{"formula": "orthorhombic InZn5Ca2", "sg": "Cmcm, no. 63", "xc": "r2SCAN", "permittivity at 633 nm (ε1)": -11, "permittivity at 633 nm (ε2)": 15}
{"formula": "trigonal NiRbSbF6", "sg": "P3, no. 143", "xc": "r2SCAN+U", "mean Bader charge (Rb) [e]": 0.93, "mean Bader charge (Ni) [e]": 1.48, "mean Bader charge (Sb) [e]": 2.24, "mean Bader charge (F) [e]": -0.77}
{"formula": "triclinic CuC3N3H4Br", "sg": "P-1, no. 2", "xc": "r2SCAN+rVV10", "hole mass (along b) [m_e]": 7.0, "hole mass (at 17° from the normal to the ab plane) [m_e]": 31}
{"formula": "LaAu2Zn", "sg": "Pnma", "xc": "r2SCAN", "field gradient Vzz (La) [×10²¹ V/m²]": -7.26, "field gradient's asymmetry (La)": 0.93, "quadrupole coupling size (La) [MHz]": 36.2, "highest NQR line (La) [MHz]": 7.03, "field gradient Vzz (Zn) [×10²¹ V/m²]": 3.16, "field gradient's asymmetry (Zn)": 0.39}
{"formula": "tetragonal AlCoPt2", "sg": "I4/mmm, no. 139", "xc": "r2SCAN", "volume [Å³/atom]": 13.8}
{"formula": "RbKSnSe3", "sg": "P-1", "xc": "HSE06", "computed least direct gap [eV]": 2.64, "computed band gap with spin-orbit coupling [eV]": 2.58, "computed least direct gap with spin-orbit coupling [eV]": 2.58}
{"formula": "monoclinic ZnHf2As", "sg": "P21/m, no. 11", "xc": "r2SCAN", "colour CIELAB (L*)": 73, "colour CIELAB (a*)": 2, "colour CIELAB (b*)": 2, "colour CIELAB (C*)": 3}
{"formula": "orthorhombic GaPdLaCa", "sg": "Amm2, no. 38", "xc": "r2SCAN", "wavelength (dip in reflectance) [nm]": 600, "reflectance (dip in reflectance) [%]": 52}
{"formula": "sulvanite-type Cu3VTe4", "sg": "P-43m", "xc": "r2SCAN+rVV10", "computed least direct gap with spin-orbit coupling [eV]": 0.99}
{"formula": "monoclinic CrScBi2O6", "sg": "P21/c, no. 14", "xc": "HSE06", "sizes of the largest moments within atomic spheres (Cr) [μB]": 2.47}
{"formula": "triclinic C18H16CdN14O2", "sg": "P-1, no. 2", "xc": "r2SCAN+rVV10", "electrons per atom (filled shells, Cd 4d)": 10, "band centre from the valence band top (filled shells, Cd 4d) [eV]": -6.23, "electrons per atom (filled shells, C 2p)": 2.7, "band centre from the valence band top (filled shells, C 2p) [eV]": -5.04, "electrons per atom (filled shells, O 2p)": 5.1, "band centre from the valence band top (filled shells, O 2p) [eV]": -3.90}
{"formula": "monoclinic InCeK2Cl8", "sg": "P2/m, no. 10", "xc": "r2SCAN+U", "distance to the next valence band of its spin [eV]": 1.70, "distance to the valence top of the other spin [eV]": 1.70}
{"formula": "hexagonal Sn4Pd6Ca", "sg": "P-6m2, no. 187", "xc": "r2SCAN", "mean Bader basin volume (Ca) [Å³]": 14.5, "mean Bader basin volume (Pd) [Å³]": 19.8, "mean Bader basin volume (Sn) [Å³]": 19.6}
{"formula": "cubic Zn2CoNb", "sg": "F-43m, no. 216", "xc": "r2SCAN", "nearest neighbours (Co–Zn) [Å]": 2.61, "nearest neighbours (Nb–Co) [Å]": 2.61, "nearest neighbours (Nb–Zn) [Å]": 2.61}
{"formula": "RhBrCl2", "sg": "C2/m", "xc": "r2SCAN+rVV10", "electrons per atom (filled shells, Rh 4d)": 7.7, "band centre from the valence band top (filled shells, Rh 4d) [eV]": -2.41, "electrons per atom (filled shells, Br 4p)": 5.1, "band centre from the valence band top (filled shells, Br 4p) [eV]": -2.83, "electrons per atom (filled shells, Cl 3p)": 5.3, "band centre from the valence band top (filled shells, Cl 3p) [eV]": -3.40}
{"formula": "BaZr4(AsO4)6", "sg": "R-3", "xc": "r2SCAN", "formation energy [eV/atom]": -2.33}
{"formula": "orthorhombic La4As3Se", "sg": "Pmmm, no. 47", "xc": "r2SCAN+rVV10", "mean Bader basin volume (La) [Å³]": 23.1, "mean Bader basin volume (As) [Å³]": 35.5, "mean Bader basin volume (Se) [Å³]": 33.8}
{"formula": "Ti2Pd8Sb", "sg": "C2/m", "xc": "r2SCAN", "electrons per atom (filled shells, Sb 5p)": 3.3, "band centre from the Fermi level (filled shells, Sb 5p) [eV]": -4.41}
{"formula": "monoclinic TiZr2S6", "sg": "C2/m, no. 12", "xc": "r2SCAN + spin-orbit coupling", "r2SCAN gap with the coupling [eV]": 0.73}
{"formula": "hexagonal URb2Si3O9", "sg": "P63/m, no. 176", "xc": "r2SCAN+U", "formation energy [eV/atom]": -3.10}
{"formula": "monoclinic V3AlO6", "sg": "C2, no. 5", "xc": "HSE06", "sizes of the largest moments within atomic spheres (V) [μB]": 1.58}
{"formula": "trigonal ZnIrKH6", "sg": "P312, no. 149", "xc": "r2SCAN", "quadrupole coupling size (Zn) [MHz]": 33.2, "highest NQR line (Zn) [MHz]": 9.95, "field gradient Vzz (H) [×10²¹ V/m²]": 1.29, "field gradient's asymmetry (H)": 0.28, "quadrupole coupling size (H) [MHz]": 0.089, "highest NQR line (H) [MHz]": 0.073}
{"formula": "Li2ZnBr4", "sg": "Pnma", "xc": "r2SCAN", "mean Bader basin volume (Li) [Å³]": 4.0, "mean Bader basin volume (Zn) [Å³]": 13.7, "mean Bader basin volume (Br) [Å³]": 37.8}
{"formula": "tetragonal ReCr2O6", "sg": "P42/mnm, no. 136", "xc": "r2SCAN + spin-orbit coupling", "orbital moments (spins along c, Cr) [μB]": -0.041, "orbital moments (spins along c, Re) [μB]": -0.121, "orbital moments (spins along a, Cr) [μB]": -0.036, "orbital moments (spins along a, Re) [μB]": -0.126}
{"formula": "hexagonal BiAgCa", "sg": "P63/mmc, no. 194", "xc": "r2SCAN+rVV10", "computed band gap [eV]": 0.00}
{"formula": "trigonal Ni2CaSrAs2", "sg": "P-3m1, no. 164", "xc": "r2SCAN", "states at the Fermi level per eV per atom of its element (Sr 4d)": 0.24, "states at the Fermi level per eV per atom of its element (Ca 3d)": 0.23, "states at the Fermi level per eV per atom of its element (Ni 3d)": 1.12, "states at the Fermi level per eV per atom of its element (As 4s)": 0.018, "states at the Fermi level per eV per atom of its element (As 4p)": 0.54}
{"formula": "triclinic C9H9BrN2O4", "sg": "P-1, no. 2", "xc": "r2SCAN+rVV10", "electrons per atom (filled shells, N 2p)": 3.8, "band centre from the valence band top (filled shells, N 2p) [eV]": -6.00, "electrons per atom (filled shells, Br 4p)": 5.0, "band centre from the valence band top (filled shells, Br 4p) [eV]": -2.62}
{"formula": "La4NBrCl4", "sg": "C2/m", "xc": "r2SCAN+rVV10", "plasmonic quality −ε1/ε2 at 633 nm": 0.19, "sunlight absorbed by an opaque piece [%]": 65, "daylight through a 10 nm film [%]": 71, "width of hyperbolic range [eV]": 0.57, "mean interband ε2 from 800 to 2500 nm": 7.3}
{"formula": "tetragonal Na2KRbS2", "sg": "P4mm, no. 99", "xc": "r2SCAN+rVV10", "computed least direct gap [eV]": 3.06}
{"formula": "orthorhombic Ag3Sr4Li", "sg": "Pmm2, no. 25", "xc": "r2SCAN", "interband ε2 (3 eV)": 2.7, "interband ε2 (5 eV)": 2.2}
{"formula": "tetragonal AlSr2HO3", "sg": "I4mm, no. 107", "xc": "r2SCAN", "electron effective mass [m_e]": 1.50}
{"formula": "orthorhombic Ga4PdY", "sg": "Cmcm, no. 63", "xc": "r2SCAN", "resistivity times mean free path along worst axis [×10⁻¹⁶ Ω m²]": 26.5}